DFT results

According to DFT-LDA, Zr₆PtSb₂ (P31m) has a density of states within about 0.4 eV of the Fermi level of 0.774 states/eV per atom.
According to HSE, ordered Ba₂Si₀.₅Ge₀.₅ (R3̄m) has a calculated smallest direct gap of 0.373 eV.
At the TM level, zinc-blende AlN shows a calculated widest gap near the Fermi level of 3.283 eV and a calculated gap between filled and empty levels of 3.283 eV. Experiment gives AlN (F-43m) a band gap of 5.34 eV (zincblende).
At the HSE level, the (100) surface of In2AlSb3 (Cmc21) (8.9 Å film) (remark: doubtful: it includes the strain energy of another functional's geometry) shows a surface energy of 0.36 J/m2.